SevenNet-0 (machine-learned potential) gives ordered Cd0.2Hg0.8S (No. 160) a Hill shear modulus of 8.74 GPa, a Young's modulus (Voigt–Reuss–Hill average) of 24.66 GPa, a stiffness matrix element C11 of 61.30 GPa, a stiffness matrix element C12 of 39.87 GPa, a stiffness matrix element C13 of 35.43 GPa and a stiffness matrix element C33 of 69.46 GPa.

DFT-HSE06 predicts that wurtzite AlAs (No. 186) ([1-100] axis strained uniaxially by -0.75%) has a calculated E_g^dir of 2.571 eV. Experiment gives unstrained AlAs (F-43m) a smallest direct gap of 3.0 eV (298 K).

DFT-HSE06 predicts that O1 Pb1 Se1 (No. 198) has a calculated E_g of 0.00 eV.

PET-OMat-S (machine-learned potential) predicts that Co1 La2 O6 V1 (No. 123) has a B_0 of 138 GPa.

PBE+D3(BJ) gives Cd2AsBr (R3m) a ΔE_f of -0.32 eV per atom.

DFT (LDA) predicts that SnSiO4 (Cmmm) (+0.5% uniaxial strain along [100]) has a volume of 9.7 Å3/atom.

DFT-r2SCAN predicts that Cr1 N2 Zr1 (No. 123) has a density of states within about 0.2 eV of the Fermi energy of 0.319 states/eV per atom, a ⟨v_F⟩ of 6.089 10⁵ m/s, a spin polarisation of the electronic states near the Fermi level of 36.21 % and a highest spin moment of any atom of 3.038 Bohr magnetons.

MACE-MPA-0 (machine-learned potential) gives La4CuAlO8 (C2/m) a B_0 of 121 GPa.

DFT (LDA) gives ordered Cd0.5Zn0.5Te (No. 160) ((0001) biaxial strain, ε = -2.25%) an E_strain of 8.698 meV atom⁻¹ and a direction-averaged in-plane stress σ_ip (positive for tension) of -2.123 GPa.

MS2 predicts that As1 Ni1 O3 (No. 161) (remark: not the ground state; doubtful: it includes the strain energy of another functional's geometry) has a ΔE_f of -1.13 eV per atom.

DFT-PBEsol predicts that Li2 Sc1 Ta1 (No. 25) has a ΔE_f of 0.39 eV per atom.

vdW-DF-cx gives Fe4 Mn1 Ni3 Pt2 (No. 6) a density of states within about 0.2 eV of the Fermi energy of 0.728 states/eV per atom, a spin polarisation of the electronic states near the Fermi level of -41.51 % and a highest spin moment of any atom of 3.254 Bohr magnetons.